- hcp rhenium, O_i^{×} center, 36-atom cell, μi = μi(pure element): TPSS (remark: doubtful: it includes the strain energy of another functional's geometry) formation enthalpy 0.05 eV